First-principles data

Within r2SCAN+rVV10//rev-vdW-DF2, the reaction Ru(acac)2(CO)2* → Ru(CH3C(O)CHC(CH2)O)(acac)(CO)2* + H* on Ru(10-11) (acac: acetylacetonate) (remark: the same calculation in rev-vdW-DF2 missed its lab check; close to its periodic image, so may depend on the cell's size) is found to have a forward barrier Ea,fwd, referenced to the adsorbed reactant of 0.11 eV and a transition-state level on the energy profile, with the gas-phase reactant as zero of -5.38 eV.

Si2H6* → SiH3SiH2* + H* on F-precovered, Si-terminated tetragonal MoSi2(112) (16.9 F/nm²) (surface cell area 1.24 nm²) was studied in RPBE//rev-vdW-DF2 (remark: the surface itself rearranges; the layer has a lower arrangement that the search missed; the layer rearranges into a higher form than its reference, and a lower one may exist; may include a further rebuilding of the surface; the reactant is unbound in this method, so this means little), where its forward barrier Ea,fwd, referenced to the adsorbed reactant equals 1.90 eV.

Within r2SCAN+rVV10//rev-vdW-DF2, SiCl2I(ads) → SiClI(ads) + Cl(ads) on CoSi2(110) with mixed Co/Si termination (remark: the same calculation in rev-vdW-DF2 missed its lab check) is found to have a forward barrier Ea,fwd, referenced to the adsorbed reactant of 0.50 eV.

Within rev-vdW-DF2, the reaction MoO2(acac)2* → MoO2(CH3C(O)CHC(CH2)O)(acac)* + H* on Mo(321) precovered with 16.2 B per nm² (1.67 nm² cell, acac: acetylacetonate) (remark: this method missed its lab check on clean surfaces' barriers) is found to have a forward barrier Ea,fwd, referenced to the adsorbed reactant of 0.81 eV and a transition-state level on the energy profile, with the gas-phase reactant as zero of -3.36 eV.

Within RPBE//rev-vdW-DF2, the reaction Al(CH3)I2* → Al(CH3)I* + I* on Al/Cu-terminated θ-CuAl2(101) (remark: the saddle has no imaginary mode on a rigid slab; the saddle is mainly another motion than the bond's breaking) is found to have a forward barrier Ea,fwd, referenced to the adsorbed reactant of 0.01 eV and a transition-state level on the energy profile, with the gas-phase reactant as zero of -0.72 eV.

RuCl2(CO)3* → RuCl(CO)3* + Cl* on H-precovered, Al-terminated RuAl(100) (13.0 H/nm²) (surface cell area 1.07 nm²) was studied in rev-vdW-DF2 (remark: this method missed its lab check on clean surfaces' barriers; the layer rearranges into a higher form than its reference, and a lower one may exist; it may split as it lands), where its forward barrier Ea,fwd, referenced to the adsorbed reactant equals 0.27 eV.

the reaction Rh(C2H4)2(acac)* → Rh(C2H4)2* + acac* on Rh(211) precovered with 11.2 B per nm² (1.78 nm² cell, acac: acetylacetonate) was studied in RPBE//rev-vdW-DF2, where its forward barrier Ea,fwd, referenced to the adsorbed reactant equals 0.28 eV and its transition-state level on the energy profile, with the gas-phase reactant as zero equals 0.38 eV.

Within RPBE//rev-vdW-DF2, the reaction Zn(C2H5)2* → Zn(C2H5)* + C2H5* on Ir(111) precovered with 4.8 C2H5 per nm² (1.03 nm² cell) (remark: it may split as it lands; the reactant is unbound in this method, so this means little) is found to have a forward barrier Ea,fwd, referenced to the adsorbed reactant of 0.16 eV.

the transfer of one hydrogen atom from SiH3CH3* to the surface, leaving SiH2CH3*, on Cl-modified NiSi(111) (Ni/Si-terminated, 6.9 preadsorbed Cl/nm²) (surface cell area 1.16 nm²) was studied in rev-vdW-DF2 (remark: this method missed its lab check on clean surfaces' barriers; the saddle has no imaginary mode on a rigid slab; the surface itself rearranges), where its forward barrier Ea,fwd, referenced to the adsorbed reactant equals 0.36 eV.

the elementary step SiI3* → SiI2* + I* on the Si-terminated (210) surface of HfSi (cell with b < c < a) was studied in rev-vdW-DF2 (remark: this method missed its lab check; an adsorbate has partly split; further bonds break past the saddle), where its forward barrier Ea,fwd, referenced to the adsorbed reactant equals 0.02 eV.

the reaction Hf(NH2)Cp2* → HfCp2* + NH2* on Hf/N-terminated HfN(100) was studied in RPBE//rev-vdW-DF2, where its forward barrier Ea,fwd, referenced to the adsorbed reactant equals 0.90 eV.